Computed values

compound & space group & case & method & theoretical E$_{gap}$ [eV] \\
\hline
Si2N2O & Cmc21 & +2% uniaxial strain along [100] & GGA-PBE & 4.73 \\
SnSb$_2$O$_6$ & #146 & - & r2SCAN+rVV10 & 1.61 \\